First-principles data

crystal, symmetry, theory, result
Hf3Ni3As4, I-43d, DFT-r2SCAN, phonon cut-off frequency ν_max 302 cm-1; average phonon wavenumber 173 cm-1; Debye temperature ΘD based on the mean phonon frequency ⟨ω⟩ 331 K; max. phononic bandgap width 11 cm-1; energy of zero-point lattice vibrations 32.1 meV per atom; specific heat at constant volume at 298 K 0.231 kJ/(kg K)
Ni15Ti4O24, P-3m1, r2SCAN+U, phonon cut-off frequency ν_max 793 cm-1; average phonon wavenumber 366 cm-1; Debye temperature ΘD based on the mean phonon frequency ⟨ω⟩ 702 K; max. phononic bandgap width 12 cm-1; energy of zero-point lattice vibrations 68.1 meV per atom; specific heat at constant volume at 298 K 0.562 kJ/(kg K)
CoSb2O6, P-31m, r2SCAN+U, phonon cut-off frequency ν_max 698 cm-1; highest zone-center longitudinal optical phonon frequency 688 cm-1; average phonon wavenumber 393 cm-1; Debye temperature ΘD based on the mean phonon frequency ⟨ω⟩ 754 K; max. phononic bandgap width 54 cm-1; energy of zero-point lattice vibrations 73.1 meV per atom
NiAs-type MnSb, P63/mmc, DFT-r2SCAN, phonon cut-off frequency ν_max 236 cm-1; average phonon wavenumber 136 cm-1; Debye temperature ΘD based on the mean phonon frequency ⟨ω⟩ 261 K; max. phononic bandgap width 19 cm-1; energy of zero-point lattice vibrations 25.3 meV per atom; specific heat at constant volume at 298 K 0.271 kJ/(kg K)